compound  space group  system  method  remark  result
Ca₄Bi₄O₈IBrCl₂  Cm  -  DFT (r2SCAN)  -  directionally averaged hole effective mass (harmonic mean) 1.816 mₑ
CdSnAsSb  R3m  (11-20) surface, 4.4 Å film  hybrid DFT (HSE06)  -  electron affinity 3.98 eV
Ir-Ni-Zn compound IrNi₄Zn₅  P4/mmm  (110) surface, thickness t = 6.2 Å  DFT-LDA  doubtful  density of states N(E) averaged over approximately EF ± 0.2 eV 0.649 states/eV per atom
Fe3GaAl2  P4/mmm  Co substituting for Fe (14-fold site), 1 in 12  DFT (r2SCAN)  doubtful: the average over energy may be far from the value at the Fermi level itself, and can even change the other way  spin polarization near EF -43.18 %
BeHg2ZnSeTe3  Pm  -  hybrid DFT (HSE06)  -  calculated band-gap energy 1.03 eV
ZrGeO4  I41/a  W substituting for Zr, 1 in 4  optB88-vdW  doubtful: the run may have ended in a false, metastable or unconverged electronic or spin state  total spin magnetic moment of the cell 2 μB; highest spin magnetic moment among all atomic sites 1.626 μB
Mg3HgO2S2  C2  -  MACE-MPA-0+D3(BJ) (machine-learned potential)  -  volume 17.6 Å^3/atom
strontium bismuth tin oxide SrBi₂SnO₆  R3  neutral point defect Oᵢ, 30 atoms per supercell, pure elements as reference  DFT (r2SCAN)  -  formation energy E_f 0.72 eV
Ba-Ag-Ga-Al compound Ba₂Ag₄Ga₃Al  C222  point defect Cu_Ag (site 1 of 3), on 1 of 12 sublattice sites  DFT (PBEsol)  -  density of states N(E) averaged over approximately EF ± 0.4 eV 0.575 states/eV per atom
strontium aluminum oxide Sr₃AlO  Pm-3m  -  revTPSS  -  density of states N(E) averaged over approximately EF ± 0.4 eV 0.679 states/eV per atom
InSb-IV  Cmcm  point defect Ti_In (site 1 of 2), on 1 of 12 sublattice sites  DFT (PBEsol)  -  density of states N(E) averaged over approximately EF ± 0.4 eV 0.471 states/eV per atom
Ca-Cu-Al compound CaCu₄Al₈  I4/mmm  -  DFT (PBEsol)  -  ΔEf -0.28 eV/atom
Ti4Pt5Zn  P4/mmm  -  DFT (PBEsol)  -  elastic stiffness constant C33 329.1 GPa; elastic stiffness constant C44 113.0 GPa; Poisson's ratio (Voigt–Reuss–Hill average) 0.312; polycrystalline longitudinal sound velocity 4.934 km/s; S-wave velocity of the polycrystalline material 2.577 km/s; Debye temperature derived from elastic moduli 349.9 K
W-Pt compound WPt₂  Cmcm  (001) surface, thickness t = 4.5 Å  r²SCAN+SOC  -  surface energy per unit area 2.07 J/m^2
Ag-Zn-Ga compound AgZn₂Ga  P4/mmm  (110) surface, thickness t = 9.6 Å  DFT (PBEsol)  doubtful  work function 4.32 eV
YVO4  Cmcm  Pb substituting for Y, 1 in 6  DFT (r2SCAN)  -  lattice parameter a 5.805 Å; length of lattice vector b 8.674 Å; c 7.183 Å; mean distance between the dopant and its 6 nearest neighbours 2.351 Å; volumetric strain based on volume per atom 1.070 %
WMo₂Se₄Te₂  Cm  two-dimensional crystal, 1-layer slab  DFT (r2SCAN)  doubtful  electron affinity 4.13 eV
niobium cobalt antimonide Nb₄Co₅Sb₅  I-4  -  DD-r²SCANH  -  calculated widest band gap in the vicinity of the Fermi level 1.375 eV; calculated energy gap between occupied and unoccupied states 1.375 eV
barium titanium sulfide BaTiS₄  C2/c  (001) surface, thickness t = 5.6 Å  hybrid DFT (HSE06)  -  valence band maximum below the vacuum level 5.72 eV
Au-Ag-In compound AuAg₄In₇  Amm2  neutral point defect V_In (6-fold site), 24 atoms/cell  DFT (PBEsol)  -  density of states N(E) averaged over approximately EF ± 0.4 eV 0.373 states/eV per atom
Mg-Sc-Mn compound MgSc₂Mn  P4/mmm  (110) surface, thickness t = 4.5 Å  LDA+SOC  -  work function 3.49 eV
La-Pd-Ga compound LaPd₂Ga  R-3m  point defect In_Ga, on 1 of 8 sublattice sites  r²SCAN+SOC  doubtful: it includes the strain energy of another functional's geometry  ΔE_sub 0.25 eV
cesium osmium fluoride CsOsF₆  R-3m  -  hybrid DFT (HSE06)  -  strong-absorption onset (α = 10 μm⁻¹) 6.253 eV; reflectance at 589 nm 4.965 %; index of refraction n for 589 nm light 1.573; imaginary part of the refractive index at 589 nm 0.000; index of refraction n for 193 nm light 2.749; imaginary part of the refractive index at 193 nm 0.693
La-Ni-Al compound LaNi₂Al₃  P6/mmm  point defect Y_La, on 1 of 9 sublattice sites  PET-OMat-S (machine-learned potential)  -  ΔE_sub -0.17 eV